Relaxed structures from a DFT study of one Sr atom on free-standing monolayer 1H-MoSe2 with one Mo vacancy

They can include metastable forms and reference structures, such as a clean host or a free molecule. Learned potentials proposed many of the starting structures, and made any amorphous part.

A slab (Mo26Se54Sr), relaxed in r2SCAN+rVV10:
81
Lattice="14.8664 8.5831 0 -14.8664 8.5831 0 0 0 17" pbc="T T F"
Se -8.24 4.761 5.864
Se -4.94 4.753 5.872
Se -1.647 4.754 5.894
Se 1.645 4.753 5.894
Se 4.938 4.752 5.872
Se 8.237 4.761 5.863
Se -9.88 7.625 5.89
Se -6.589 7.617 5.852
Se -3.29 7.635 5.852
Se -0.001 7.634 5.861
Se 3.287 7.635 5.851
Se 6.586 7.617 5.852
Se 9.876 7.624 5.887
Se -11.592 10.468 5.94
Se -8.275 10.487 5.873
Se -4.967 10.487 5.852
Se -1.641 10.518 5.861
Se 1.639 10.518 5.861
Se 4.964 10.487 5.852
Se 8.272 10.487 5.872
Se 11.589 10.469 5.937
Se -3.336 13.343 5.88
Se 3.334 13.344 5.882
Se 0 13.443 5.923
Se -0.002 1.822 6.056
Se -13.205 7.665 6.088
Se 13.198 7.662 6.078
Mo -9.87 5.705 7.544
Mo -6.59 5.716 7.522
Mo -3.304 5.744 7.526
Mo -0.001 5.742 7.541
Mo 3.302 5.744 7.526
Mo 6.587 5.716 7.521
Mo 9.868 5.705 7.542
Mo -8.212 8.575 7.528
Mo -4.946 8.58 7.509
Mo -1.647 8.602 7.514
Mo 1.645 8.602 7.514
Mo 4.944 8.58 7.509
Mo 8.21 8.575 7.527
Mo -6.618 11.437 7.52
Mo -3.321 11.424 7.519
Mo 3.319 11.424 7.52
Mo 6.616 11.437 7.52
Mo -0.001 11.475 7.532
Mo -1.668 2.903 7.603
Mo 1.665 2.903 7.605
Mo 4.955 2.86 7.553
Mo -11.457 8.566 7.612
Mo 11.454 8.567 7.608
Mo 9.909 11.443 7.552
Mo -1.747 14.302 7.571
Mo 1.746 14.302 7.575
Se 3.322 1.918 9.239
Se -8.224 4.748 9.189
Se 8.222 4.749 9.188
Se -4.949 4.781 9.191
Se -1.668 4.84 9.212
Se 1.665 4.84 9.212
Se 4.946 4.781 9.191
Se -9.793 7.598 9.224
Se -6.569 7.62 9.182
Se 6.567 7.62 9.181
Se 9.792 7.599 9.221
Se -3.296 7.653 9.175
Se -0.001 7.661 9.18
Se 3.294 7.653 9.175
Se -8.244 10.483 9.192
Se -4.967 10.474 9.175
Se -1.65 10.502 9.179
Se 1.648 10.501 9.179
Se 4.965 10.474 9.175
Se 8.242 10.483 9.191
Se 11.542 10.5 9.237
Se -3.375 13.291 9.202
Se 3.374 13.29 9.204
Se -0.002 13.4 9.187
Se -0.001 2.123 9.344
Se 12.96 7.508 9.348
Se -12.958 7.504 9.356
Sr -0.002 17.122 11.149

A slab (Mo26Se54Sr), relaxed in r2SCAN+rVV10:
81
Lattice="14.8664 8.5831 0 -14.8664 8.5831 0 0 0 17" pbc="T T F"
Se -0.015 2.076 5.788
Se -1.679 4.858 5.815
Se 11.546 10.473 5.834
Se 4.941 4.743 5.894
Se -4.971 4.779 5.855
Se 1.662 4.835 5.854
Se -6.621 7.635 5.884
Se 3.303 7.643 5.89
Se 6.601 7.612 5.884
Se 9.891 7.609 5.882
Se -3.313 7.679 5.857
Se -0.001 7.678 5.871
Se -8.284 10.48 5.901
Se -4.965 10.515 5.885
Se -1.637 10.537 5.904
Se 1.647 10.517 5.921
Se 4.958 10.48 5.898
Se 8.246 10.472 5.871
Se -6.613 13.347 5.894
Se 6.597 13.342 5.904
Se -3.276 13.387 5.925
Se -9.934 7.6 5.961
Se 13.247 7.679 5.976
Se -11.62 10.402 5.959
Se 3.305 13.343 5.968
Se 0.018 13.414 6.017
Se 1.465 16.262 6.345
Mo 1.583 2.941 7.483
Mo -1.714 2.957 7.452
Mo -6.601 5.719 7.537
Mo 3.302 5.736 7.546
Mo 6.596 5.712 7.548
Mo -3.32 5.768 7.503
Mo -0.014 5.761 7.51
Mo -4.96 8.598 7.531
Mo -1.662 8.608 7.535
Mo 8.249 8.57 7.542
Mo 11.537 8.574 7.521
Mo 9.904 11.443 7.506
Mo 9.899 5.718 7.561
Mo -8.244 8.578 7.57
Mo 1.649 8.593 7.554
Mo 4.963 8.57 7.551
Mo -9.922 11.435 7.564
Mo -6.623 11.443 7.552
Mo -3.317 11.45 7.557
Mo 0.002 11.448 7.606
Mo 3.329 11.404 7.587
Mo 6.62 11.426 7.55
Mo 4.988 14.27 7.616
Mo -11.518 8.48 7.694
Mo 1.727 14.227 7.716
Mo -1.685 14.301 7.667
Se -0.114 1.876 9
Se -3.298 1.924 9.144
Se 3.249 1.937 9.195
Se -8.2 4.733 9.227
Se -4.94 4.767 9.17
Se -1.68 4.811 9.154
Se 1.615 4.802 9.181
Se 4.947 4.771 9.209
Se 8.242 4.765 9.211
Se -6.577 7.622 9.203
Se -3.312 7.645 9.185
Se -0.018 7.642 9.191
Se 3.302 7.63 9.208
Se 6.611 7.616 9.206
Se 9.91 7.633 9.208
Se -8.262 10.493 9.22
Se -4.97 10.488 9.204
Se -1.675 10.484 9.222
Se 1.658 10.467 9.241
Se 4.994 10.451 9.224
Se 8.284 10.481 9.192
Se -3.362 13.32 9.249
Se -1.657 16.19 9.222
Se -9.802 7.587 9.289
Se 3.403 13.239 9.305
Se -0.025 13.323 9.309
Se 1.899 15.979 9.556
Sr 1.315 0.958 11.212

A slab (Mo26Se54Sr), relaxed in r2SCAN+rVV10:
81
Lattice="14.8664 8.5831 0 -14.8664 8.5831 0 0 0 17" pbc="T T F"
Se -13.066 7.559 5.888
Se 3.277 1.949 6.106
Se -8.215 4.758 6.128
Se 1.652 4.829 6.147
Se 4.95 4.777 6.141
Se 8.247 4.773 6.144
Se -9.855 7.622 6.096
Se -6.58 7.626 6.133
Se -3.289 7.648 6.145
Se 6.612 7.631 6.146
Se 0.004 7.662 6.143
Se 3.31 7.656 6.136
Se -8.257 10.497 6.128
Se -4.962 10.496 6.134
Se -1.649 10.515 6.141
Se 1.661 10.509 6.128
Se 4.986 10.492 6.134
Se -3.341 13.347 6.148
Se 3.351 13.33 6.097
Se -0.036 13.377 6.106
Se -4.917 4.747 6.161
Se -1.636 4.789 6.178
Se 9.913 7.629 6.178
Se 8.31 10.491 6.162
Se -3.207 1.867 6.251
Se 0.027 1.897 6.286
Se -1.612 16.224 6.294
Mo -11.572 8.586 7.671
Mo 1.656 14.335 7.67
Mo -4.918 2.855 7.843
Mo 1.664 2.946 7.814
Mo -9.874 5.717 7.76
Mo -6.583 5.721 7.8
Mo 6.597 5.721 7.803
Mo 9.882 5.712 7.822
Mo -3.298 5.758 7.816
Mo 0.008 5.776 7.821
Mo 3.313 5.762 7.802
Mo -8.228 8.593 7.783
Mo -4.949 8.595 7.798
Mo -1.642 8.616 7.803
Mo 1.66 8.613 7.797
Mo 4.962 8.595 7.8
Mo 8.245 8.584 7.818
Mo -9.915 11.439 7.786
Mo -6.615 11.446 7.797
Mo -3.32 11.44 7.801
Mo 3.324 11.435 7.784
Mo 6.634 11.447 7.801
Mo 0.016 11.474 7.787
Mo -1.703 14.276 7.817
Mo -1.579 2.938 7.896
Mo 11.546 8.503 7.895
Se -13.708 7.93 8.901
Se -8.24 4.773 9.448
Se -9.915 7.65 9.393
Se -11.596 10.454 9.419
Se -8.263 10.495 9.447
Se 1.659 10.515 9.447
Se 0.03 13.421 9.421
Se 3.297 13.37 9.392
Se -3.252 1.893 9.509
Se -4.936 4.779 9.476
Se 1.67 4.836 9.478
Se 4.945 4.761 9.454
Se 8.233 4.756 9.468
Se -1.648 4.87 9.501
Se -6.592 7.634 9.451
Se 6.591 7.625 9.466
Se 9.839 7.599 9.503
Se -3.295 7.669 9.465
Se 0.01 7.682 9.468
Se 3.309 7.66 9.461
Se -4.966 10.494 9.46
Se -1.638 10.526 9.453
Se 4.973 10.499 9.453
Se 8.273 10.492 9.477
Se -3.34 13.324 9.478
Se 0.013 2.114 9.594
Se -1.811 16.118 9.599
Sr -12.229 7.077 11.112

A slab (Mo26Se54Sr), relaxed in r2SCAN+rVV10:
81
Lattice="14.8664 8.5831 0 -14.8664 8.5831 0 0 0 17" pbc="T T F"
Se -3.225 1.869 5.916
Se 3.267 1.892 5.949
Se -4.939 4.748 5.862
Se -8.257 4.768 5.863
Se -1.643 4.801 5.884
Se 1.661 4.794 5.896
Se 4.942 4.756 5.876
Se -9.933 7.634 5.902
Se -6.613 7.615 5.855
Se -3.303 7.64 5.854
Se 0.003 7.649 5.867
Se 6.596 7.622 5.852
Se 9.879 7.606 5.87
Se 3.301 7.651 5.855
Se -8.286 10.484 5.876
Se -4.98 10.478 5.852
Se -1.648 10.503 5.871
Se 1.647 10.511 5.872
Se 4.967 10.5 5.853
Se 8.286 10.489 5.859
Se -6.629 13.336 5.861
Se -3.33 13.32 5.877
Se 0.001 13.384 5.931
Se 3.294 13.365 5.897
Se -1.658 16.168 6.03
Se 0.032 1.886 6.108
Se 1.566 16.259 6.073
Mo -4.93 2.847 7.529
Mo -9.894 5.712 7.546
Mo -6.596 5.708 7.516
Mo -3.315 5.747 7.522
Mo 6.595 5.718 7.521
Mo 0.004 5.767 7.548
Mo 3.318 5.767 7.532
Mo -8.242 8.572 7.53
Mo -4.965 8.576 7.51
Mo -1.655 8.595 7.521
Mo 1.655 8.603 7.524
Mo 4.957 8.594 7.51
Mo 8.233 8.579 7.516
Mo -6.623 11.431 7.522
Mo -3.336 11.408 7.524
Mo -0.001 11.445 7.549
Mo 3.322 11.433 7.527
Mo 6.625 11.44 7.515
Mo -4.992 14.278 7.534
Mo -1.608 2.947 7.577
Mo 4.953 2.862 7.559
Mo 1.69 2.962 7.623
Mo 11.511 8.504 7.553
Mo -11.522 8.575 7.616
Mo -1.72 14.22 7.588
Mo 1.68 14.272 7.606
Se 3.324 1.92 9.249
Se 8.227 4.75 9.186
Se -8.232 4.751 9.183
Se -4.948 4.759 9.18
Se 4.958 4.788 9.195
Se -1.672 4.862 9.207
Se 1.683 4.89 9.23
Se -9.84 7.605 9.218
Se -6.592 7.61 9.178
Se -3.314 7.649 9.176
Se 6.59 7.629 9.174
Se 9.83 7.6 9.193
Se -0.001 7.673 9.191
Se 3.315 7.67 9.184
Se -8.251 10.478 9.195
Se -4.983 10.464 9.181
Se -1.667 10.484 9.189
Se 1.664 10.493 9.191
Se 4.98 10.486 9.176
Se 8.271 10.486 9.177
Se 11.603 10.46 9.18
Se -3.385 13.272 9.212
Se -0.009 13.332 9.23
Se 3.356 13.301 9.214
Se -1.86 16.068 9.304
Se 0.019 2.2 9.369
Se 1.848 16.097 9.364
Sr 14.821 8.601 11.148

A slab (Mo26Se54Sr), relaxed in r2SCAN+rVV10:
81
Lattice="14.8664 8.5831 0 -14.8664 8.5831 0 0 0 17" pbc="T T F"
Se -0.001 2.272 6.769
Se -8.195 4.73 6.837
Se 8.192 4.731 6.838
Se -4.929 4.755 6.842
Se 4.926 4.755 6.842
Se -1.675 4.915 6.825
Se 1.673 4.915 6.825
Se 12.899 7.447 6.772
Se -9.774 7.575 6.825
Se -6.568 7.604 6.836
Se 6.566 7.604 6.836
Se 9.771 7.575 6.826
Se -3.303 7.677 6.836
Se -0.001 7.705 6.837
Se 3.301 7.677 6.836
Se -8.286 10.472 6.842
Se -4.999 10.467 6.837
Se -1.655 10.521 6.842
Se 1.653 10.521 6.842
Se 4.996 10.467 6.837
Se 8.284 10.472 6.842
Se -3.423 13.257 6.825
Se 3.42 13.257 6.825
Se 1.964 16.03 6.772
Se -3.255 1.879 6.883
Se 3.252 1.879 6.882
Se -0.001 13.411 6.885
Sr -0.001 0.004 8.494
Mo -4.934 2.847 8.503
Mo 4.932 2.847 8.503
Mo -1.657 3.058 8.502
Mo 1.654 3.058 8.502
Mo -9.826 5.671 8.504
Mo -6.567 5.702 8.504
Mo 6.565 5.702 8.504
Mo 9.823 5.671 8.504
Mo -3.316 5.787 8.504
Mo -0.001 5.821 8.503
Mo 3.313 5.787 8.504
Mo -11.391 8.488 8.502
Mo 11.389 8.488 8.502
Mo -8.198 8.56 8.504
Mo -4.957 8.582 8.504
Mo -1.656 8.629 8.504
Mo 1.654 8.629 8.504
Mo 4.954 8.582 8.504
Mo 8.196 8.56 8.504
Mo -6.647 11.418 8.504
Mo -3.355 11.401 8.504
Mo 3.353 11.401 8.504
Mo 6.644 11.418 8.504
Mo -0.001 11.47 8.503
Mo -1.827 14.205 8.502
Mo 1.824 14.205 8.502
Se -3.254 1.879 10.122
Se 3.251 1.879 10.122
Se -0.001 13.412 10.12
Se -0.001 2.266 10.231
Se -8.195 4.731 10.17
Se 8.193 4.731 10.171
Se -4.928 4.754 10.165
Se 4.926 4.754 10.165
Se -1.674 4.913 10.181
Se 1.672 4.913 10.18
Se 12.905 7.45 10.228
Se -9.776 7.575 10.181
Se -6.569 7.604 10.172
Se 6.566 7.604 10.172
Se 9.774 7.575 10.181
Se -3.303 7.676 10.172
Se -0.001 7.704 10.17
Se 3.301 7.676 10.172
Se -8.286 10.472 10.165
Se -4.998 10.467 10.172
Se -1.655 10.522 10.166
Se 1.652 10.522 10.166
Se 4.996 10.467 10.172
Se 8.284 10.473 10.166
Se -3.421 13.258 10.182
Se 3.419 13.258 10.182
Se 1.959 16.033 10.228
